DFT results

| crystal | system | method | remark | result |
|---|---|---|---|---|
| bare copper(111) | reaction Ru(PhEt)(Et-chd) → Ru(PhEt)* + Et-chd* (Ru(PhEt)(Et-chd) = (1-ethyl-1,4-cyclohexadiene)(ethylbenzene)ruthenium) at a full inhibitor layer of butanethiol (bound by BuSH → C4H9S* + ½ H2; 6.1 per nm²), 1.48 nm² cell | r2SCAN+rVV10 | not checked against measurements; a structure isn't fully relaxed; a surface atom is drawn up, over an unknown barrier; from a constrained structure, not a true saddle; its electronic state is in doubt | transition-state energy (relative to the separated reactants) 4.55 eV; activation barrier (from the adsorbed state) 5.14 eV; shift of the transition-state energy by the inhibitor (inhibited less uninhibited surface, each at its best site) 4.83 eV |
| Ru(0001) with O adatoms occupying 25% of the hcp hollow sites in a (2×2) array | reaction Hf(OtBu)4 → Hf(OtBu)3* + OtBu* (Hf(OtBu)4 = tetrakis(tert-butoxo)hafnium), 1.76 nm² cell | optB88-vdW//r2SCAN+rVV10 | not checked against measurements | reaction energy (from the separated reactants to the adsorbed products, with the surface annealed) -2.69 eV |
| bare tungsten(110) | reaction MoO2Cl2 → MoOCl2* + O* at a full inhibitor layer of butanethiol (bound by BuSH → C4H9S* + ½ H2; 6.1 per nm²), less one molecule per cell,, 1.48 nm² cell | r2SCAN+rVV10 | not checked against measurements; the reference layer relaxed to a lower form | reaction energy (from the separated reactants to the adsorbed products) -4.54 eV |
| α-cristobalite SiO2(101) with 4.9 single silanols per nm² | reaction O-H* + Ru(tmm)(CO)3 → O-Ru(CO)3(tmm·H)* (Ru(tmm)(CO)3 = tricarbonyl(trimethylenemethane)ruthenium) at a full inhibitor layer of (dimethylamino)trimethylsilane (bound by SiMe3(NMe2) + H* → SiC3H9* + C2H7N; 2.5 per nm²), less one molecule per cell,, 1.63 nm² cell | rev-vdW-DF2//r2SCAN+rVV10 | not checked against measurements | transition-state energy (relative to the separated reactants) 0.57 eV; activation barrier (from the adsorbed state) 1.20 eV; shift of the transition-state energy by the inhibitor (inhibited less uninhibited surface, each at its best site) -0.03 eV; reaction energy (from the separated reactants to the adsorbed products) -0.43 eV |
| amorphous HfO2 with 6.7 F per nm² | reaction MoCl5 → MoCl4* + Cl*, 1.19 nm² cell, gas at 10 Pa | transition-state theory on optB88-vdW//r2SCAN+rVV10 | r2SCAN+rVV10 missed its lab check on sticking probabilities; a lower path may exist; one patch of a glass that a learned potential made; the slab has a lower form | Arrhenius activation energy of the reaction from the adsorbed state (250 °C) 0.13 eV; log10 of the rate constant of the reaction from the adsorbed state in s⁻¹ (250 °C) 11.0; log10 of the reverse rate constant in s⁻¹ (250 °C) 6.8; log10 of the forward rate per site in s⁻¹, ignoring the reverse reaction (250 °C) 4.1 |
| TiN(100) (clean surface) | reaction [C8H17O3P]H* + RuO4 → [C8H17O3P]RuO3(OH)* at a full inhibitor layer of octylphosphonic acid (bound by OctPO3H2 → PC8H18O3* + ½ H2; 5.0 per nm²), 1.78 nm² cell | r2SCAN+rVV10 | its electronic state is in doubt | Bader charge of the reacting H atom at the transition state 0.66 e; Bader charge of the reacting Ru atom at the transition state 1.84 e |
| bare molybdenum(110) | reaction Si(OH)(OtBu)3 → Si(OH)(OtBu)2* + OtBu* (Si(OH)(OtBu)3 = tris(tert-butoxy)(hydroxy)silane) at a full inhibitor layer of butanethiol (bound by BuSH → C4H9S* + ½ H2; 5.9 per nm²), less one molecule per cell,, 1.54 nm² cell | rev-vdW-DF2//r2SCAN+rVV10 | not checked against measurements; a structure isn't fully relaxed; a surface atom is drawn up, over an unknown barrier; from a constrained structure, not a true saddle; the inhibitors move aside, over an unknown barrier | transition-state energy (relative to the separated reactants) 7.99 eV; activation barrier (from the adsorbed state) 8.68 eV; shift of the transition-state energy by the inhibitor (inhibited less uninhibited surface, each at its best site) 9.39 eV |
| H/4H-SiC(0001) (one H on every first-layer Si) | tetrakis(ethylmethylamido)hafnium adsorbed, 1.56 nm² cell, gas at 10 Pa | transition-state theory on rev-vdW-DF2//r2SCAN+rVV10 | not checked against measurements; on the hexagonally stacked one of this polytype's two terraces | log10 of the equilibrium fractional coverage by the intact molecule, ignoring reactions (250 °C) -9.8 |
| H-terminated Si(110) (one H per top-layer Si atom) | GeCl4 adsorbed, 1.25 nm² cell | r2SCAN+rVV10 | - | change in the cell's dipole moment on adsorption (positive if its positive end points outward) 0.01 e Å; zero-point correction to the adsorption energy 0.01 eV; harmonic entropy of adsorption (250 °C, 1 bar) -149 J/(mol K) |
| hydroxylated monoclinic ZrO2(-111), with 4.5 bridging OH per nm², carrying the product of O-H* + Ru(EtCp)(dmpd) → O-Ru(EtCp)* + Hdmpd | reaction Ru(EtCp)* + H2 → RuH(EtCp)* + H* (with that H on an atom that held the fragment), 1.33 nm² cell, gas at 10 Pa | transition-state theory on HSE06-D3(BJ)//r2SCAN+rVV10 | not checked against measurements; a barrierless path may exist; includes a rearrangement of the surface; the adsorbed and transition states count from slightly different forms of the surface; the reference surface relaxed to a lower form; the surface rearranged as it relaxed; with estimated vibrations | Arrhenius activation energy of the reaction from the adsorbed state (250 °C) 0.35 eV; log10 of the rate constant of the reaction from the adsorbed state in s⁻¹ (250 °C) 8.7; log10 of the forward rate per site in s⁻¹, ignoring the reverse reaction (250 °C) -0.1 |
| disordered RuO2 layer on Ru(0001), with 3.8 OH per nm² (a model of ruthenium's native oxide) | reaction MoCl5 → MoCl4* + Cl* at a full inhibitor layer of 3-hexyne (bound by hexyne → C6H10*; 0.6 per nm²), 1.57 nm² cell | optB88-vdW//r2SCAN+rVV10 | not checked against measurements; its electronic state is in doubt; one patch of a glass that a learned potential made | reaction energy (from the separated reactants to the adsorbed products) -1.93 eV |
| amorphous MoO3 with 4.1 OH per nm² (a model of molybdenum's native oxide) | reaction O-[C3H9Si]* + Ru(EtCp)2 → O-Ru(EtCp)* + [C3H9Si]EtCp (Ru(EtCp)2 = bis(ethylcyclopentadienyl)ruthenium) at a full inhibitor layer of (dimethylamino)trimethylsilane (bound by SiMe3(NMe2) + H* → SiC3H9* + C2H7N; 2.7 per nm²), less one molecule per cell,, 1.46 nm² cell, gas at 10 Pa | transition-state theory on HSE06-D3(BJ)//r2SCAN+rVV10 | not checked against measurements; a lower path may exist; a structure isn't fully relaxed; from a constrained structure, not a true saddle; its electronic state is in doubt; one patch of a glass that a learned potential made; the final products' energy is unknown; with estimated vibrations | log10 of the net rate per site in s⁻¹, ignoring competing reactions (150 °C) -61.1; log10 of the net rate per site in s⁻¹, ignoring competing reactions (250 °C) -49.6; log10 of the net rate per site in s⁻¹, ignoring competing reactions (350 °C) -41.8 |
| amorphous Al2O3 with 7.2×10¹⁴ OH/cm² | WOCl4 adsorbed on a full inhibitor layer of aniline (bound by aniline + OH* → C6H6N* + H2O; 4.5 per nm²), less one molecule per cell,, 1.11 nm² cell | r2SCAN+rVV10 | one patch of a glass that a learned potential made; the slab has a lower form | shortest distance from the molecule's O to an inhibitor's H 2.12 Å; shortest distance from the molecule's Cl to the surface's Al 2.59 Å; height of the precursor's W above the undisturbed layer's top heavy atom -0.8 Å; net Bader charge of the adsorbed molecule -0.49 e |
| amorphous InGaZnO4 with 6.9×10¹⁴ OH/cm² | (cyclopentadienyl)tris(dimethylamido)hafnium adsorbed, 1.16 nm² cell | r2SCAN+rVV10 | not checked against measurements; one patch of a glass that a learned potential made; the slab has a lower form | molecular adsorption energy (negative if bound) -2.53 eV |
| amorphous Ta2O5 surface with 4.7 OH groups per nm² after bis(tert-butylimido)bis(dimethylamido)molybdenum reacts with O-H* to form O-Mo(NtBu)2(NMe2)* and release dimethylamine | H2 adsorbed, 1.27 nm² cell, gas at 10 Pa | transition-state theory on r2SCAN+rVV10 | not checked against measurements; one patch of a glass that a learned potential made; the reference surface relaxed to a lower form; the slab has a lower form | log10 of the equilibrium fractional coverage by the intact molecule, ignoring reactions (250 °C) -7.8 |
| bare Pt(111) | reaction C4H10O3P* + H2O → BuPO3H2 + OH* at a full inhibitor layer of butylphosphonic acid (bound by BuPO3H2 → PC4H10O3* + ½ H2; 4.8 per nm²), 1.67 nm² cell | r2SCAN+rVV10 | - | H-C distance at the transition state (a bond that the reaction forms) 1.35 Å; O-H distance at the transition state (a bond that the reaction breaks) 1.50 Å; C-Pt distance at the transition state (a bond that the reaction breaks) 2.26 Å; lower bound on the transition state's imaginary frequency 998 cm-1; zero-point correction to the transition-state energy (relative to the separated reactants) -0.06 eV |
| pristine C54-TiSi2(001) | H2 adsorbed on a full inhibitor layer of butylphosphonic acid (bound by BuPO3H2 → PC4H10O3* + H*; 3.8 per nm²), 1.57 nm² cell | RPBE//r2SCAN+rVV10 | r2SCAN+rVV10 missed its lab check on layers' densities and losses; the slab has a lower form | molecular adsorption energy (negative if bound) 0.17 eV |
| amorphous Si2N2O (1.7 NH2/nm², 3.4 OH/nm², 3.4 NH/nm²) | tricarbonyl(2,3-dimethylbutadiene)ruthenium adsorbed, 1.18 nm² cell, gas at 10 Pa | transition-state theory on ωB97M-V//r2SCAN+rVV10 | not checked against measurements; one patch of a glass that a learned potential made; the slab has a lower form | log10 of the equilibrium fractional coverage by the intact molecule, ignoring reactions (250 °C) -7.0 |